{"formula": "bare Ru(0001)", "case": "reaction AlMe3 → AlCH3* + CH3* + CH3* (in which further bonds part too; AlMe3 = trimethylaluminium), 1.01 nm² cell", "xc": "rev-vdW-DF2//r²SCAN+rVV10", "remark": "not checked against measurements; other bonds change too", "ΔEr for forming the adsorbed products from the non-interacting reactants, with the surface annealed [eV]": -2.96}
{"formula": "a-SiO2 (4.1 OH/nm²)", "case": "surface O atom (bonded to Si, and to Hf of the adsorbate; 0.5 Å below the adsorbate-free surface's top heavy atom; one of 3 alike) beside the adsorbed product of the step O-H* + (O)2Hf(C5H5)(NMe2)* → (O)3Hf(C5H5)* + HNMe2 (earlier: HfCp(NMe2)3 binds at O-H and loses NMe2 as HNMe2, then the grafted group loses NMe2 as HNMe2 to another O-H), adsorption density 0.69 nm⁻²", "xc": "r²SCAN ΔSCF on r²SCAN+rVV10 geometries", "remark": "its lab check passed, but had no case like this; one small patch, and a learned potential made the glass; the surface is metastable, as it has a lower form; the product may have lower forms", "binding energy Eb of the oxygen 1s level with respect to the vacuum level of the surface without adsorbates (calibrated to one measured line) [eV]": 537.08, "ΔEB(O 1s) relative to the substrate line [eV]": -1.13, "initial-state component of the O 1s binding energy shift with respect to the substrate line [eV]": -0.57, "final-state contribution to the O 1s core-level shift relative to the substrate peak [eV]": -0.56}
{"formula": "zinc-blende ZnSe", "sg": "F-43m", "case": "La on Zn's site", "xc": "r²SCAN with HSE06 band edges", "remark": "this method missed its lab check", "maximum stable charge state, q_max [e]": 1, "lowest charge state that is stable [e]": 0.00}
{"formula": "gaseous Al(NH2)", "case": "name: amidoaluminium", "xc": "ωB97X-D3(BJ)", "ZPE [eV]": 0.646}